{"formula": "SnPt3Sr2", "sg": "R-3m, rhombohedral", "case": "using the Sr2Rh3Sn cell parameters", "xc": "r²SCAN+D3(BJ)-ATM+SOC", "density of states within about 0.2 eV of the Fermi level [states/eV per atom]": 0.468}
{"formula": "Ti4SiSn", "sg": "C2/m", "case": "on the lattice of Ti4AlSn", "xc": "hybrid DFT (HSE06)", "density of states within about 0.2 eV of the Fermi level [states/eV per atom]": 0.572}
{"formula": "TiGeAs", "sg": "P4/nmm", "xc": "DFT (r2SCAN)", "density of states within about 0.2 eV of the Fermi level [states/eV per atom]": 0.366, "Drude plasma energy (mean over directions) [eV]": 4.708, "Drude plasma energy (in the basal plane) [eV]": 5.546, "Drude plasma energy (along c) [eV]": 2.233, "resistivity times mean free path, ρλ (mean over directions) [10⁻¹⁶ Ω m²]": 14.89, "resistivity times mean free path, ρλ (in the basal plane) [10⁻¹⁶ Ω m²]": 10.99}
{"formula": "Hf2N", "sg": "P-3m1", "xc": "HSE12s", "density of states within about 0.2 eV of the Fermi level [states/eV per atom]": 0.524, "mean Fermi velocity [10⁵ m/s]": 4.086}
{"formula": "Ga2Se2Te", "sg": "R3m, rhombohedral", "xc": "optB88-vdW", "density of states within about 0.2 eV of the Fermi level [states/eV per atom]": 0.331}
{"formula": "Y2ZnAl3", "sg": "P3m1", "xc": "DFT-LDA", "density of states within about 0.2 eV of the Fermi level [states/eV per atom]": 0.457}
{"formula": "NbWTa2C4", "sg": "Cmmm, orthorhombic", "xc": "DFT (PBEsol)", "density of states within about 0.2 eV of the Fermi level [states/eV per atom]": 0.338, "shear modulus (Hill average) [GPa]": 229.0, "Young's modulus (Hill average) [GPa]": 564.0, "Poisson's ratio (Hill average)": 0.232, "longitudinal speed of sound in a polycrystal [km/s]": 7.036, "transverse speed of sound in a polycrystal [km/s]": 4.159}
{"formula": "Pb2Si3", "sg": "R-3m", "xc": "r²SCAN+rVV10", "density of states within about 0.2 eV of the Fermi level [states/eV per atom]": 0.054}